{"compound": "orthorhombic CdAl2S2O2", "space_group": "Imma, orthorhombic", "method": "DFT-r2SCAN", "enthalpy of formation [eV atom⁻¹]": -1.73}
{"compound": "tetragonal perovskite PbVO3", "system": "substitutional N on the O site (1-fold site), substitution level 1/18", "method": "DFT-PBE", "remark": "doubtful: it includes the strain energy of another functional's geometry", "substitutional energy [eV]": 2.73}
{"compound": "CuPt-type InGaAs2 (11-20)", "system": "6.2-Å-thick slab", "method": "DFT-PBEsol", "mean nearest-neighbor separation [angstrom]": 2.493, "geometric slab thickness excluding atomic radii [angstrom]": 4.817, "minimum distance between any two atoms [angstrom]": 2.430}
{"compound": "rhombohedral In3Ga2P2As3 (11-20)", "space_group": "R3m, rhombohedral", "system": "8.2-Å-thick slab", "method": "DFT-HSE06", "IP [eV]": 5.46}
{"compound": "trigonal Ti2Co2NiSi4", "space_group": "P3m1, trigonal", "method": "DFT-PBEsol", "bulk modulus K [GPa]": 167}
{"compound": "β-Ge3N4", "space_group": "P63/m", "system": "(0001) surface, 6.2 Å film", "method": "DFT (LDA)", "conduction band minimum below the vacuum level [eV]": 5.18}
{"compound": "Ba2ScNbO6", "space_group": "P4/mmm", "method": "MACE-MPA-0 (machine-learned potential)", "volume per atom [Å³ per atom]": 14.6}
{"compound": "orthorhombic TaNbAsP (100)", "space_group": "Imm2, orthorhombic", "system": "8.4-Å-thick slab", "method": "DFT-r2SCAN", "density of states within about 0.2 eV of the Fermi energy [states/eV per atom]": 0.602}
{"compound": "monoclinic In8Te2Se5S", "space_group": "Pm, monoclinic", "system": "two-dimensional structure, 2-layer slab", "method": "MACE-MPA-0+D3(BJ) (machine-learned potential)", "cleaving energy [J/m²]": 0.30}
{"compound": "rhombohedral Zn2SeTe (11-20)", "space_group": "R3m, rhombohedral", "system": "8.3-Å-thick slab", "method": "DFT-r2SCAN", "IP [eV]": 5.69}
{"compound": "cubic AgY (110)", "space_group": "Pm-3m, cubic", "system": "7.6-Å-thick slab", "method": "DFT-r2SCAN", "density of states within about 0.2 eV of the Fermi energy [states/eV per atom]": 0.875}
{"compound": "rhombohedral V3Bi2", "space_group": "R-3m, rhombohedral", "method": "DFT-r2SCAN", "volume per atom [Å³ per atom]": 19.1}
{"compound": "tetragonal Ba3Sr3GaBiO2", "space_group": "P-4m2, tetragonal", "method": "SevenNet-l3i5 (machine-learned potential)", "bulk modulus K [GPa]": 29}
{"compound": "trigonal Rh3Si2", "space_group": "P-3m1, trigonal", "method": "DFT-PBE", "density of states within about 0.2 eV of the Fermi energy [states/eV per atom]": 0.240}
{"compound": "D019 YAl3", "system": "neutral Al vacancy defect, cell size N_atoms = 24", "method": "DFT (LDA)", "density of states within about 0.4 eV of the Fermi energy [states/eV per atom]": 0.418}
{"compound": "TaNbC2", "space_group": "R-3m", "system": "(11-20) surface, 4.7 Å film", "method": "DFT-PBE", "density of states within about 0.2 eV of the Fermi energy [states/eV per atom]": 0.553}